DFT results

* GaYBr$_6$ (Fm-3m): HSE06 calculated lowest direct band-gap energy E$_{dir}$ 1.991 eV
* WBi$_2$O$_6$ (C2/m), -1% (100) biaxial strain: HSE06 calculated lowest direct band-gap energy E$_{dir}$ 3.214 eV
* C$_4$H$_{15}$B$_{11}$Br$_6$Si (P-1): PBEsol+D3 calculated lowest direct band-gap energy E$_{dir}$ 3.754 eV
* Mg$_2$Na$_2$AsP (P-4m2): vdW-DF-C09 calculated lowest direct band-gap energy E$_{dir}$ 1.332 eV
* LaFBr$_2$ (R3m): DD-RSH-CAM calculated lowest direct band-gap energy E$_{dir}$ 6.463 eV
* Ca$_2$Se$_3$ (P-1): HSE06 calculated lowest direct band-gap energy E$_{dir}$ 1.756 eV, arithmetic mean of the Voigt and Reuss shear moduli 19.67 GPa, E$_{VRH}$ 51.70 GPa, Poisson's ratio (Hill) 0.315, v$_L$ (polycrystal) 4.280 km/s, v$_t$ (polycrystal) 2.227 km/s
* LiSrH3 (Pm-3m), on the lattice of LiBaH3: PBEsol (remark: doubtful) calculated lowest direct band-gap energy E$_{dir}$ 2.733 eV
* Zn$_2$Cd$_3$Se$_3$Te$_2$ (Cm), under uniaxial strain of -2.25% in the [100] direction, other dimensions fixed: HSE06 calculated lowest direct band-gap energy E$_{dir}$ 1.460 eV